Calculated properties

According to r2SCAN with semicore states, a Ga atom (bonded to 4 O at 1.80 to 1.91 Å) in amorphous InGaZnO4 of low density (5.24 g/cm³) (defect-free, quenched sample 4) (remark: such values missed their lab check; a learned potential made the glass) has a ⁷¹Ga quadrupole coupling constant (C_Q) of 19.9 MHz.
At the ωB97M-V//r2SCAN+rVV10 level, the reaction O-H* + Ru(dmpd)2 → O-Ru(dmpd)* + Hdmpd (Ru(dmpd)2 = bis(2,4-dimethylpentadienyl)ruthenium) at a full inhibitor layer of bis(dimethylamino)dimethylsilane (bound by SiMe2(NMe2)2 + H* → SiC4H12N* + C2H7N; 2.1 per nm²) on amorphous SiO2 with 4.1×10¹⁴ OH/cm² (supercell area of 1.45 nm²) (remark: not checked against measurements; one patch of a glass that a learned potential made; the slab has a lower form) shows an adsorbed-product state energy with respect to the isolated reactants of 0.38 eV.
According to RPBE//rev-vdW-DF2, CH2CC_ads → CHCC_ads + H_ads on silicon-terminated CoSi2(111) (remark: not checked against measurements) has a ΔEr (each adsorbed species calculated separately) of 0.43 eV.
According to a collision-limit estimate on ωB97M(2)//PBE0-D3(BJ), the gas-phase reaction ReCp(CO)2(thf) → ReCp(CO)2 + THF (thf: tetrahydrofuran) (remark: not checked against measurements) has a log₁₀ of the upper-bound high-pressure-limit rate coefficient in s⁻¹ at 200 °C of 3.5, a log₁₀ of the upper-bound high-pressure-limit rate coefficient in s⁻¹ at 300 °C of 6.2 and a log₁₀ of the upper-bound high-pressure-limit rate coefficient in s⁻¹ at 400 °C of 8.1.
According to scalar-relativistic LDA, a pair of neutral O and Ga atoms in vacuum (lowest-lying state found, measured from the free-atom dissociation limit) (remark: not checked against measurements) has an E_int at R = 1.5 Å of -5.040 eV.
At the transition-state theory on ωB97M-V//r2SCAN+rVV10 level, the reaction O-H* + RuCp2 → O-Ru(C5H5)* + CpH (RuCp2 = bis(cyclopentadienyl)ruthenium) on β-Si3N4(0001) with surface group densities of 6.0 nm⁻² (OH) and 6.0 nm⁻² (NH) (1.50 nm² supercell, gas pressure 10 Pa) (remark: r2SCAN+rVV10 missed its lab check on sticking probabilities; the slab has a lower form) shows a log10 of the net rate per site in s⁻¹ at 150 °C, ignoring competing reactions of -20.1, a log10 of the net rate per site in s⁻¹ at 250 °C, ignoring competing reactions of -15.3, a log10 of the net rate per site in s⁻¹ at 350 °C, ignoring competing reactions of -12.3 and a log10 of the net rate per site in s⁻¹ at 450 °C, ignoring competing reactions of -10.4.
According to RPBE, SiC (space group P63mc) (4H polytype, in shear on (11-22) along [-1-123], other stresses relaxed) has a τ_true(γ = 21%) of 26.8 GPa, a τ_true(γ = 24.5%) of 29.1 GPa, a τ_true(γ = 28%) of 30.4 GPa, a τ_true(γ = 31.5%) of 30.8 GPa and a τ_true(γ = 33.2%) of 30.7 GPa.
At the r2SCAN+rVV10 level, wurtzite Al0.67Sc0.33N with Ti on 4.17% of the cation sites and C on 4.17% of the anion sites (stress-free, Al30Sc16Ti2C2N46 SQS supercell, one configuration) (remark: this method missed its lab check) shows a k_t² of 22.7 %.
According to harmonic transition-state theory on rev-vdW-DF2, the reaction NH3* → NH2* + H* on Ru(0001) precovered with 1.9 (Cp) per nm² (1.59 nm² cell) (remark: this method missed its lab check on clean surfaces' barriers) has a decadic logarithm of the forward rate coefficient in s⁻¹ at 200 °C of 3.9, a decadic logarithm of the forward rate coefficient in s⁻¹ at 300 °C of 5.6, a decadic logarithm of the forward rate coefficient in s⁻¹ at 400 °C of 6.7 and a base-10 logarithm of the per-site reverse rate constant in s⁻¹ at 300 °C and unit coverages of 1.4.
At the r2SCAN + Landauer transport level, Ru at the [1-10]-tilt Σ11 (113) symmetric grain boundary in fcc Cu (substitutional (Cu replaced), solute loading 3.14 atoms per nm²) (remark: this method missed its lab check on pure metals' clean boundaries; the solute hardly binds there; the solute's site lies off the boundary plane; may not be converged) shows an increase in resistance-area product over the clean boundary of 0.519 fΩ m², an areal resistance of 0.584 fΩ m², an electron reflection coefficient R (mean) of 39.8 % and a specific Landauer conductance (per unit area) of 0.6818 ×10¹⁵ S/m².
At the r2SCAN+rVV10 on rescaled rev-vdW-DF2 geometries level, a layer of atomic N on the Al-terminated θ-CuAl2(001) surface (nitrogen coverage 9.6 nm⁻²) (remark: the same calculation in rev-vdW-DF2 missed its lab check on pure metals; the layer reconstructs the surface, and other reconstructions may be lower; metastable, as a structure with another adatom moved lies lower) shows a mean adsorption energy per N atom (N taken from gaseous NH3 minus 3/2 H2, negative if exothermic) of -0.68 eV.
At the HSE level, an As_{i} center in trigonal Te (space group P3_121) (μi = μi(pure element) for every species) (remark: an unsure finite-size correction; a lower state may be missing; not checked against measurements) shows a formation energy with the Fermi level at midgap of 2.13 eV, a favoured charge state with the Fermi energy at the middle of the band gap of 1 e, a defect formation energy of the +3 charge state for EF at the valence band edge of 1.67 eV, a defect formation energy of the +1 charge state for EF at the valence band edge of 1.77 eV, a defect formation energy of the 0 charge state for EF at the valence band edge of 2.14 eV and a defect formation energy of the -1 charge state for EF at the valence band edge of 2.56 eV.
At the transition-state theory on ωB97M(2)//PBE0-D3(BJ) level, the gas-phase reaction Zr(NEtMe)(OMe)3 → Zr(NHMe)(OMe)3 + C2H4 (remark: not checked against measurements) shows a log10 k_uni (s⁻¹) in the high-pressure limit at 200 °C of -17.2, a log10 k_uni (s⁻¹) in the high-pressure limit at 300 °C of -11.7 and a log10 k_uni (s⁻¹) in the high-pressure limit at 400 °C of -7.9.
According to vdW-DF2, HF adsorbed on bare Ti-terminated TiN(111) (coverage 1.08 per nm², reacted: split into F (on Ti) and H (on Ti), 1 F-H bond opened) (remark: the same calculation in r2SCAN+rVV10 missed its lab check; other products may be lower) has an adsorption energy of the reacted state relative to the gas-phase molecule (negative if exothermic) of -4.22 eV.
At the r2SCAN-D4//ωB97X-D3(BJ) level, the gas-phase dissociative ionization e⁻ + Cu(NMe2) → Cu + NMe2⁺ + 2 e⁻ (remark: not checked against measurements; a ground state's spin is unsure; the ion is taken intact, though it has a lower isomer) shows a 0 K thermochemical threshold energy of 10.51 eV.
According to r²SCAN, the polar Pca2₁ phase of ZrO2 with 3.12 cat.% Y and F on 1.56% of anion sites (stress-free, Zr31YO63F SQS supercell, one configuration) has a one third of the trace of the static dielectric tensor at fixed strain of 25.5, a long-axis (a) static dielectric constant, strain-clamped of 21.6, a static relative permittivity εr along the b axis at constant strain of 27.6 and a static relative permittivity εr along the polar c-axis at constant strain of 27.4.